{"formula": "Sc on amorphous SiO2", "xc": "r²SCAN", "remark": "a learned potential made the glass", "effective work function [eV]": 3.298, "work function of the parted electrode [eV]": 3.112, "unrelaxed work of separation [J/m²]": 3.837}